Computed values

With harmonic transition-state theory on optB88-vdW//rev-vdW-DF2, we obtain for the reaction NH3* → NH2* + H* on Ru(0001) precovered with 1.3 dmbd per nm² (1.59 nm² cell, dmbd: 2,3-dimethylbutadiene) (remark: the same calculation in rev-vdW-DF2 missed its lab check on clean surfaces' barriers; any barrier to entering the layer is left out) a log10(reaction probability per collision from the gas) at 300 °C, site blocking by the layer ignored of -3.4.
With transition-state theory on r2SCAN+rVV10, we obtain for tetrakis(ethylmethylamido)hafnium adsorbed on bare Mo(110) (1.12 nm² cell, gas at 10 Pa) (remark: crowded by its periodic images) a log₁₀ of the equilibrium fractional surface coverage of the undissociated molecule at 250 °C, reactions excluded of 0.0.
Calculations on titanium nitride (TiN) in Fm-3m, cubic (under uniaxial tension along [111], all other stress components relaxed) with DFT (r2SCAN) (remark: past the first instability in r2SCAN) yield a lowest phonon frequency at 17.5% tensile strain (small-supercell wavevectors, translational modes excluded, negative if imaginary) of -2.21 THz, a lowest phonon frequency at 20% tensile strain (small-supercell wavevectors, translational modes excluded, negative if imaginary) of -3.26 THz, a lowest phonon frequency at 22.5% tensile strain (small-supercell wavevectors, translational modes excluded, negative if imaginary) of -4.80 THz, a lowest phonon frequency at 25% tensile strain (small-supercell wavevectors, translational modes excluded, negative if imaginary) of -7.33 THz and a lowest phonon frequency at 37.5% tensile strain (small-supercell wavevectors, translational modes excluded, negative if imaginary) of -13.78 THz.
Calculations on Si–N bond cleavage in Si(NH2)3-NHCH3 (a cluster model of SiCN) by HF in aqueous solution (3 added explicit waters, c(etchant) = 1 mol/L, along the associative path) with ωB97M-V/SMD//B3LYP-D4 (remark: this method missed its lab check; the change with temperature is unreliable; ωB97M-V's Si-N barriers are far below those from measured etch rates) yield an activation free energy at 80 °C (largest rise from the reactants or any earlier minimum) of 22.6 kJ mol⁻¹ and a log10 of the pseudo-first-order Eyring rate constant per bond in s⁻¹ at 80 °C and 1 mol/L etchant of 9.5.
Calculations on a Ga atom (neighbours O at 1.86 and 1.88 Å; H at 1.78 Å; nearest metal Zn at 2.97 Å; 1.78 Å from the defect) with the most spin in its sphere at an O vacancy holding one H (charge 0; as H on metal; the missing O was bonded to 1 In, 1 Ga and 1 Zn; nearest metals Zn at 2.0 Å, Ga at 2.2 Å, In at 2.2 Å, Ga at 3.0 Å and Zn at 3.5 Å) in In-Ga-Zn oxide (amorphous, 2:1:1 metal atomic ratio) with LAK on r2SCAN geometries (remark: not checked against measurements; a learned potential made the glass; the structure isn't a minimum in HSE06; it may ionize in a larger cell; the isotropic part lacks core polarization; this form is never the stable one in HSE06) yield a ⁶⁹Ga Fermi-contact hyperfine constant of 2993 MHz, a smallest-magnitude principal component of the ⁶⁹Ga HFC tensor of 2917 MHz, an intermediate-magnitude principal value of the ⁶⁹Ga hyperfine tensor of 2919 MHz and a gallium-69 principal hyperfine parameter A of largest magnitude of 3143 MHz.
Calculations on wet-chemical scission of the organosilicate low-k model compound SiF3–CH3 at its Si–C bond by F⁻ plus NH4⁺ in aqueous medium (3 extra explicit H2O, [preassociated etchant] = 1 M, associative alternative to the lowest-energy path found) with ωB97M-V/SMD//B3LYP-D4 (remark: this method missed its lab check) yield an activation free energy at 25 °C (largest rise from the reactants or any earlier minimum) of 131.6 kJ mol⁻¹.
Calculations on a Ga atom (bonded to 5 O at 1.86 to 1.96 Å) in amorphous InGaZnO4 (defect-free, quenched sample 6) with LAK on r2SCAN geometries (remark: such values missed their lab check; a learned potential made the glass) yield a ⁷¹Ga C_Q of 11.2 MHz.
With DD-r2SCAN, we obtain for a Ti_{Si}-V_{C} pair in 4H-SiC (C_h–Si_k site pair, total magnetization 1 μ_B (q = -1) and 0 μ_B (q = -2)) (remark: such barriers missed their lab check, and real ones can be far lower) an electron capture barrier Eb (classical, CCD, initial charge state q = -1) of 0.13 eV and an Eb (Marcus), electron capture, q = -1 of 0.12 eV.
With HSE06 on r2SCAN geometries, we obtain for an O atom (bonded to 3 Ga; 2.54 Å from the defect) at an O vacancy holding one H (charge -1; as H on metal; the missing O was bonded to 3 Ga; nearest metals Ga at 1.3 Å, Ga at 1.8 Å, Ga at 2.5 Å, Ga at 3.0 Å and Ga at 3.1 Å) in amorphous-phase Ga2O3 (remark: such values missed their lab check; a learned potential made the glass; metals trap two of the electrons, and in HSE06 such forms are almost never as stable as charge +1) a C_Q (e²qQ/h) of ¹⁷O of 6.71 MHz.
With LAK ΔSCF on r2SCAN geometries, we obtain for a Zn atom (neighbours O at 1.91, 1.94 and 2.18 Å; H at 1.61 Å; nearest metal Ga at 3.14 Å; 1.61 Å from the defect) at interstitial H (charge -1; as H on metal; nearest metals Zn at 1.6 Å, In at 1.9 Å, Ga at 2.8 Å, In at 2.9 Å and In at 2.9 Å) in amorphous In-Ga-Zn oxide (In:Ga:Zn = 1:2:1) (remark: not checked against measurements; a learned potential made the glass; usually not the lowest form at this charge; without the cell's charged background, about 0.2 eV higher per unit of positive charge) a zinc 2p core-level binding energy minus its mean value in the film without defects of -0.10 eV.
Calculations on Sc4BCl6 in Pbam, orthorhombic (r²SCAN meta-GGA geometry, axes labelled b, a, c from longest to shortest) with PBEsol + Boltzmann transport with a constant relaxation time (remark: the same calculation in r2SCAN missed its lab check on Hall coefficients for a constant mean free path; so anisotropic that a polycrystal's value can lie far from the mean) yield a 295 K ordinary Hall coeff. (low field, B along a, − for electrons, + for holes) of -12.5 ×10⁻¹⁰ m³/C, a weak-field ordinary Hall coefficient at 295 K with the magnetic field along the b axis of -12.5 ×10⁻¹⁰ m³/C, a normal Hall coefficient at 295 K in a weak magnetic field parallel to c (negative for n-type conduction) of -59.9 ×10⁻¹⁰ m³/C and a 295 K ordinary Hall coeff. (low field, avg. over directions, − for electrons, + for holes) of -28.3 ×10⁻¹⁰ m³/C.
With DFT (r2SCAN), we obtain for an O atom (bonded to 1 In, 1 Ga and 2 Zn at 1.90 to 2.15 Å) in In-Ga-Zn oxide (amorphous, 2:3:1 metal atomic ratio) (defect-free, melt-quenched sample 2) (remark: such values missed their lab check; a learned potential made the glass) a C_Q (e²qQ/h) of ¹⁷O of 2.88 MHz and an asymmetry ηQ of the quadrupole coupling tensor of 0.75.
With rev-vdW-DF2//r2SCAN+rVV10, we obtain for the reaction Mo(PhEt)2 → Mo(PhEt)* + PhEt (Mo(PhEt)2 = bis(ethylbenzene)molybdenum) on amorphous Al2O3 with 7.2 OH/nm² (simulation cell cross-section 2.22 nm²) (remark: r2SCAN+rVV10 missed its lab check on barriers; a lower path may exist; one patch of a glass that a learned potential made; other bonds change too; the saddle may be that of another motion; the slab has a lower form) an energy barrier with respect to the adsorbed state of 2.25 eV and an ETS relative to the separated reactants of 1.29 eV.
With ωB97M(2)//PBE0-D3(BJ), we obtain for the gas-phase reaction TiF4(NH2Me) → TiF4 + MeNH2 (remark: not checked against measurements) a reaction enthalpy for bond cleavage at 298 K of 87.9 kJ mol⁻¹.
Calculations on a free-standing 0.42 nm diameter [100] nanowire of CoSi2 in Fm-3m (6 atoms per repeat, as Co2Si4) with DFT (r2SCAN) (remark: magnetic here, unlike the bulk, perhaps spuriously) yield a DOS at EF of 0.220 states/(eV atom).
With r2SCAN+rVV10, we obtain for Se vacancy in freestanding monolayer InSe a lowest-energy charge state for a mid-gap Fermi level of 0.00 e.
Calculations on the reaction O-H* + HfCp2Cl2 → O-Hf(C5H5)2Cl* + HCl (HfCp2Cl2 = dichlorobis(cyclopentadienyl)hafnium) at a full inhibitor layer of acetylacetone (enol) (bound by Hacac + OH* → C5H7O2* + H2O; 3.3 per nm²) on amorphous HfO2 with 6.7 OH per nm² (1.19 nm² cell) with optB88-vdW//r2SCAN+rVV10 (remark: not checked against measurements; from a constrained structure, not a true saddle; one patch of a glass that a learned potential made) yield an ETS relative to the separated reactants of 2.70 eV, an energy barrier with respect to the adsorbed state of 3.64 eV and a ΔE‡ shift of the TS level by the inhibitor (inhibited − uninhibited, best site on each) of 3.38 eV.
Calculations on an In atom (bonded to 5 O; 2.65 Å from the defect) at interstitial H (charge +1; as a hydroxyl; nearest metals In at 2.6 Å, In at 2.7 Å, In at 2.7 Å, Zn at 2.9 Å and Ga at 3.0 Å) in In-Ga-Zn oxide (amorphous, 3:1:2 metal atomic ratio) with HSE06 on r2SCAN geometries (remark: such values missed their lab check, which had only other elements; a learned potential made the glass; the structure isn't a minimum in HSE06) yield an indium-115 quadrupolar coupling C_Q of 194 MHz.
Calculations on a Si atom (in C3H9Si; bonded to 3 C, and to Pd of the surface) of the adsorbed product of the step SiMe3(NMe2) → SiMe3* + NMe2* on pristine palladium (111) substrate (surface coverage 0.95 nm⁻²) with RPBE ΔSCF on r2SCAN+rVV10 geometries (remark: its lab check passed, but had no case like this; the product may have lower forms) yield a Si 2p3/2 core-level binding energy relative to EF (calibrated against one experimental peak) of 99.29 eV.
Calculations on alpha-Bi2Rh (structure optimized with r2SCAN, axes chosen so that c > a > b) with HSE06 + Boltzmann transport with a constant relaxation time (remark: the same calculation in r2SCAN missed its lab check on Hall coefficients for a constant mean free path; so anisotropic that a polycrystal's value can lie far from the mean) yield a 295 K ordinary Hall coeff. (low field, avg. over directions, − for electrons, + for holes) of 2.06 ×10⁻¹⁰ m³/C.
Calculations on the ligand transfer O* + SOCl2 → O-SOCl* + Cl*, which hands Cl to a top Cu atom (originally bonded to 1 O) on clean Cu2O(111) (1.24 nm^2 surface supercell) with r2SCAN+rVV10 (remark: the saddle covers only a later part of the step; the saddle may be that of another motion) yield a r(Cl-Cu) at the TS, bond formed of 2.09 Å, a r(S-O) at the TS, bond formed of 2.04 Å, a S-Cl separation at the saddle point (bond broken in the reaction) of 3.96 Å and a lower bound on the imaginary frequency of the first-order saddle point of 282 1/cm.
With scalar-relativistic LDA, we obtain for an isolated pair of neutral Na and W atoms (lowest electronic state found, relative to the separate atoms) (remark: not checked against measurements) an energy relative to the separated atoms at R = 0.25 Å of 7751.0 eV, an energy relative to the separated atoms at R = 0.3 Å of 4943.1 eV, an energy relative to the separated atoms at R = 0.35 Å of 3282.7 eV, an energy relative to the separated atoms at R = 0.4 Å of 2272.2 eV, an energy relative to the separated atoms at R = 0.45 Å of 1621.5 eV and an energy relative to the separated atoms at R = 0.5 Å of 1177.7 eV.
With ωB97X-D3(BJ), we obtain for the exit-channel complex of the protolysis InF3(g) + HI(g) → InF2I(g) + HF(g) (multiplicity = 1) an entropy relative to the separated reactants at 298 K and 1 bar of -122.1 J/(mol K), a length of the additional F-H bond between the two reactants of 1.53 Å, a Mayer bond order for the additional inter-reactant F-H bond of 0.16 and a Hirshfeld partial charge summed over the first reactant's atoms of -0.10 e.
With hybrid DFT (HSE06), we obtain for the point defect B_{Si} in quartz (SiO2) in P3221, trigonal (charge +1, spin 1, about C2 symmetry, nucleus: O with 1 B at 1.47 Å and 1 Si at 1.69 Å, with the most spin, mean of 2 alike) (remark: a lower, rearranged state exists; HSE06, which gave the structure, may spread the hole too far) a smallest-magnitude principal value of the ¹⁷O hyperfine tensor of 24.4 MHz, a ¹⁷O HFC principal value Aii (second largest in magnitude) of 25.4 MHz, an oxygen-17 hyperfine interaction tensor eigenvalue farthest from zero of -113 MHz and a core correction A1c to the ¹⁷O Fermi-contact hyperfine coupling of 39.1 MHz.
With HSE06 on r2SCAN geometries, we obtain for tetragonal SnO2 (P42/mnm) with 4.17% of the Sn atoms replaced by W (1.1×10²¹ cm⁻³) (neutral dopants in a periodic supercell, undoped r2SCAN lattice parameters, without SOC) (remark: not checked against measurements; dopant states pin the Fermi level, so the carrier count is an estimate) a band velocity relative to the undoped band's (corrected for the array's band folding, conduction band, at the level that 0.5 electrons per dopant would reach) of 0.98, a spectral weight kept by the unfolded band (conduction band, at the level that 0.5 electrons per dopant would reach) of 97 %, a share of the band on W (conduction band, at the level that 0.5 electrons per dopant would reach) of 0.5 % and a share of the band on the replaced atom before doping (conduction band, at the level that 0.5 electrons per dopant would reach) of 2.4 %.
Calculations on the gas-phase reaction GaCl2(StBu) → GaCl2(SH) + Me2C=CH2 with ωB97M(2)//PBE0-D3(BJ) (remark: not checked against measurements) yield a ΔH_298K for the reaction of 80.1 kJ mol⁻¹.
Calculations on the point defect F_{i} in zinc-blende GeSi in F-43m, cubic (ordered approximant, net defect charge -1 e) with hybrid DFT (HSE06) yield an on-site force constant of F along the softest direction of 4.0 eV/Å², an intermediate principal on-site spring constant k_mid of fluorine of 4.0 eV/Å² and a F self-force constant along the stiffest principal axis of 5.7 eV/Å².
With transition-state theory on HSE06-D3(BJ)//r2SCAN+rVV10, we obtain for the reaction N-H* + HfCp2Me2 → N-Hf(C5H5)Me2* + CpH (HfCp2Me2 = bis(cyclopentadienyl)dimethylhafnium) on amorphous Si3N4 with surface densities of 4.3 NH2 and 4.3 NH per nm² (in-plane cell area 1.16 nm², pressure of the gas 10 Pa) (remark: r2SCAN+rVV10 missed its lab check on sticking probabilities; an approximate top, which may be no true saddle; its edge-sharing tetrahedra may be unusually reactive; one patch of a glass that a learned potential made; the slab has a lower form; with estimated vibrations) a log10 of the site-normalized net reaction rate in s⁻¹ at 150 °C, with competing channels neglected of -13.0, a log10 of the site-normalized net reaction rate in s⁻¹ at 250 °C, with competing channels neglected of -10.9, a log10 of the site-normalized net reaction rate in s⁻¹ at 350 °C, with competing channels neglected of -9.4 and a log10 of the site-normalized net reaction rate in s⁻¹ at 450 °C, with competing channels neglected of -8.4.
With HSE06 + Boltzmann transport with a constant mean free path, we obtain for intermetallic YMgZn in P-62m, hexagonal (DFT-r2SCAN optimised crystal structure) (remark: not checked against measurements) a transverse orbital magnetoresistance Δρ/ρ at Bλ = 100 T nm (averaged over three axes) of 2.8 %, a transverse orbital magnetoresistance Δρ/ρ at Bλ = 1000 T nm (averaged over three axes) of 61 %, a three-axis-averaged longitudinal orbital magnetoresistance at Bλ = 100 T·nm of 1.4 % and a three-axis-averaged longitudinal orbital magnetoresistance at Bλ = 1000 T·nm of 27 %.
With optB88-vdW//rev-vdW-DF2 in VASP, we obtain for nickel silicide (Ni2Si) in Pnma, orthorhombic a formation energy from the elements of -0.5 eV atom⁻¹. Experimentally, Ni2Si (Pnma) has a formation enthalpy of -132 kJ/mol (anti-PbCl2 type, low-temperature form, 298 K).
Calculations on interstitial Pt in Pt2Al3 in P-3m1 with LAK + defect scattering theory (remark: not checked against measurements; spin-orbit coupling would change it) yield a direction-averaged residual resistivity per atomic percent in the dilute limit of 18.0 μΩ cm per at.%.
Calculations on an O atom (bonded to 3 In and 1 Ga; 2.88 Å from the defect) at interstitial H (charge +1; as a hydroxyl; nearest metals In at 2.4 Å, Ga at 2.7 Å, In at 2.7 Å, In at 2.8 Å and In at 2.9 Å) in amorphous In-Ga oxide (In:Ga = 3:1) with LAK on r2SCAN geometries (remark: such values missed their lab check; a learned potential made the glass) yield a C_Q (e²qQ/h) of ¹⁷O of 1.52 MHz.